First-principles data

When a surface Ga atom (bonded to H and 3 O; 0.1 Å above the adsorbate-free surface's top heavy atom) beside the adsorbed product of the step H2 → H* + H* (H2 dissociates at a bond to H) on bare β-Ga2O3(010) (coverage 0.73 per nm²) is calculated with HSE06 ΔSCF on r²SCAN+rVV10 geometries (remark: its lab check passed, but had no case like this; the surface is metastable, as it has a lower form; the product may have lower forms), the core-level Ga 2p3/2 binding-energy shift (relative to the substrate's own line) is 0.02 eV. We ran PBEsol ΔSCF on r²SCAN+rVV10 geometries on a surface Ga atom (bonded to 3 As, and to I of the adsorbate; 0.2 Å below the adsorbate-free surface's top heavy atom) beside reacted SiH2I2 (split into H2ISi (on As) and I (on Ga)) on bare GaAs (110) substrate (areal coverage of 0.74 per square nanometer) (remark: its lab check passed, but had no case like this; other products may be lower) and found that its core-level Ga 2p3/2 binding-energy shift (relative to the substrate's own line) is 0.19 eV.